VZn (space group Cmme) was studied in r²SCAN, where its net spin moment equals 0.00 μB/atom. trigonal BaTlKCl<sub>6</sub> (space group P-31c) was studied in r²SCAN+rVV10, where its magnitude of C<sub>Q</sub>(Cl) equals 25.1 MHz and its frequency of the uppermost Cl NQR line equals 12.7 MHz. PbN₂I₂ (space group C2/m, monoclinic) was studied in r²SCAN+rVV10, where its Pb 6s electron count per atom (filled states) equals 2.0, its VBM-referenced center of mass of the occupied Pb 6s partial DOS equals -6.68 eV, its Pb 6p electron count per atom (filled states) equals 1.6, its VBM-referenced center of mass of the occupied Pb 6p partial DOS equals -2.85 eV, its N 2p electron count per atom (filled states) equals 3.0 and its VBM-referenced center of mass of the occupied N 2p partial DOS equals -5.34 eV. trigonal Ga<sub>4</sub>Pt<sub>2</sub>Pd<sub>2</sub>Sr<sub>3</sub> (space group P-3m1) was studied in r²SCAN, where its Sr-4d N(E<sub>F</sub>) per eV per Sr atom equals 0.41, its Pd-4d N(E<sub>F</sub>) per eV per Pd atom equals 0.18, its Pt-5d N(E<sub>F</sub>) per eV per Pt atom equals 0.24, its Ga-4s N(E<sub>F</sub>) per eV per Ga atom equals 0.065 and its Ga-4p N(E<sub>F</sub>) per eV per Ga atom equals 0.67. Within r²SCAN, tetragonal AlNi<sub>6</sub>Zr (space group P4/mmm) is found to have a ħω_p of 2.83 eV, a root-mean-square Fermi velocity of 2.60 ×10⁵ m/s, a ρ<sub>0λ</sub> product of 21.7 ×10⁻¹⁶ Ω m², a lowest plasma frequency ω<sub>p</sub> of 2.53 eV, a largest principal plasma frequency of 2.96 eV and a resistivity–mean free path product along the best axis of 21.2 ×10⁻¹⁶ Ω m². triclinic C<sub>20</sub>H<sub>28</sub>N<sub>6</sub>O<sub>6</sub>S<sub>2</sub> (space group P-1) was studied in r²SCAN+rVV10, where its heat of formation equals -0.33 eV per atom. triclinic BaZn<sub>2</sub>B<sub>2</sub>O<sub>6</sub> (space group P-1) was studied in HSE, where its computed smallest direct band-gap energy E<sub>g</sub>,dir equals 5.52 eV and its computed E<sub>g</sub> (with SOC) equals 5.00 eV. Within r²SCAN+rVV10, tetragonal Zn<sub>2</sub>SiTe<sub>4</sub> (space group I-42m) is found to have an EFG V<sub>zz</sub> (Zn) of 0.29 ×10²¹ V/m², a Zn-site field-gradient asymmetry parameter of 0.00, a magnitude of C<sub>Q</sub>(Zn) of 0.846 MHz, a frequency of the uppermost Zn NQR line of 0.254 MHz, an EFG V<sub>zz</sub> (Si) of 0.158 ×10²¹ V/m² and a Si-site field-gradient asymmetry parameter of 0.00. trigonal MoTlCsCl<sub>6</sub> (space group P312) was studied in r²SCAN+U+rVV10, where its in-plane electron effective mass m*<sub>ab</sub> equals 3.8 m_e. The 119Sn Mössbauer spectrum of Au5GaSn4 (space group P1) was studied in r²SCAN, where its average isomer shift relative to CaSnO<sub>3</sub> or SnO<sub>2</sub> equals 2.48 mm/s. tetragonal Fe<sub>5</sub>VSi<sub>4</sub> (space group P4/mmm) was studied in r²SCAN+SOC, where its vanadium orbital moment m<sub>orb</sub> for S ∥ c equals -0.002 Bohr magnetons and its orbital moment of V for a-axis magnetisation equals -0.004 Bohr magnetons. dehydrated K-natrolite (Al<sub>2</sub>K<sub>2</sub>Si<sub>3</sub>O<sub>10</sub>) was studied in HSE, where its computed E<sub>gap</sub> equals 6.54 eV. tetragonal ZnSrAsH (space group P4/nmm) was studied in r²SCAN, where its EFG V<sub>zz</sub> (Sr) equals 2.47 ×10²¹ V/m², its Sr-site field-gradient asymmetry parameter equals 0.00, its magnitude of C<sub>Q</sub>(Sr) equals 18.2 MHz, its frequency of the uppermost Sr NQR line equals 3.04 MHz, its EFG V<sub>zz</sub> (Zn) equals -0.83 ×10²¹ V/m² and its Zn-site field-gradient asymmetry parameter equals 0.00. Within r²SCAN+rVV10, trigonal NpTl<sub>2</sub>Cs<sub>3</sub>Br<sub>9</sub> (space group P-3m1) is found to have a ΔE to next VB (same spin) of 0.28 eV. orthorhombic WTa<sub>14</sub>Ti (space group Cmmm) was studied in r²SCAN, where its local magnetic moment on Ti equals 0.20 Bohr magnetons. monoclinic Cs<sub>2</sub>Mg(SCN)<sub>4</sub>·2H<sub>2</sub>O (space group C2/c) was studied in r²SCAN+rVV10, where its ratio of bulk to shear moduli (K/G) equals 2.35, its longitudinal sound velocity v<sub>L</sub> equals 3.45 km s⁻¹, its transverse sound velocity equals 1.80 km s⁻¹, its average speed of sound equals 2.01 km s⁻¹, its θ<sub>D</sub> equals 232 K and its minimum lattice thermal conductivity equals 0.59 W/m-K. Within r²SCAN+U+rVV10, trigonal CoNiRbCl<sub>6</sub> (space group P312) is found to have a Cl 3p electron count per atom (filled states) of 5.5 and a VBM-referenced center of mass of the occupied Cl 3p partial DOS of -1.96 eV. Within r²SCAN+rVV10, C6H12BO4N2Br (space group P1) is found to have a magnitude of C<sub>Q</sub>(Br) of 27.2 MHz and a frequency of the uppermost Br NQR line of 15.1 MHz. Within r²SCAN, orthorhombic MnLuCsSe<sub>3</sub> (space group Cmcm) is found to have a mean combined spin moment of each Mn atom and the polarization it induces of 4.89 Bohr magnetons. Within r²SCAN, orthorhombic Ga<sub>5</sub>ZnLa<sub>6</sub> (space group Immm) is found to have a second-order elastic constant C<sub>44</sub> of 41.1 GPa, a second-order elastic constant C<sub>55</sub> of 17.4 GPa and a second-order elastic constant C<sub>66</sub> of 40.7 GPa. monoclinic Cu<sub>4</sub>Co<sub>2</sub>La<sub>3</sub> (space group C2/m) was studied in r²SCAN, where its Fermi-level density of states equals 0.74 per eV per atom. Nb3O7F (space group Cmmm) was studied in r²SCAN, where its average net Bader charge per Nb atom equals 2.95 e, its average net Bader charge per O atom equals -1.16 e and its average net Bader charge per F atom equals -0.74 e. CuMn(SeO4)2 (space group C2/m) was studied in r²SCAN+U, where its net spin moment equals 0.00 μB/atom. monoclinic TmPmCl<sub>3</sub> (space group C2/m) was studied in r²SCAN+rVV10, where its electron m* (∥ b) equals 0.94 m_e, its electron effective mass at 2° from the c axis equals 1.6 m_e and its effective electron mass at 2° to the a* axis equals 22 m_e.